Computed values

1. Ba7Sb3O2 [I4/mmm]: r²SCAN+rVV10 occupation n_5p per Ba atom 5.9, band center ε_5p − EF of occupied Ba states -14.76 eV, occupation n_5s per Sb atom 1.8, band center ε_5s − EF of occupied Sb states -9.26 eV, occupation n_5p per Sb atom 4.8, band center ε_5p − EF of occupied Sb states -2.48 eV